Computed values

Crystal; Space group; Case; Method; Result
FeP₂O₆; C2/c; -; r²SCAN+U; "Fe 3d electron count per atom (filled states) 6.1; centroid of the occupied Fe 3d PDOS (E_VBM = 0) -3.36 eV; P 3p electron count per atom (filled states) 0.9; centroid of the occupied P 3p PDOS (E_VBM = 0) -7.27 eV; O 2p electron count per atom (filled states) 4.8; centroid of the occupied O 2p PDOS (E_VBM = 0) -5.18 eV"
Sn₂CuPdLa; P2₁/m; 119Sn Mössbauer spectrum; DFT (r2SCAN); mean IS (vs. CaSnO₃ or SnO₂) 1.76 mm/s
In₂Cu₂Rh₂ZrHf; P4̄m2; -; DFT (r2SCAN); "Hf-5d N(EF) per eV per Hf atom 0.99; Zr-4d N(EF) per eV per Zr atom 1.15; Rh-4d N(EF) per eV per Rh atom 0.49; Cu-3d N(EF) per eV per Cu atom 0.22; In-5s N(EF) per eV per In atom 0.026; In-5p N(EF) per eV per In atom 0.42"
SnPtCe; P6̄2m; -; DFT (r2SCAN); theoretical energy gap including spin-orbit interaction 0.00 eV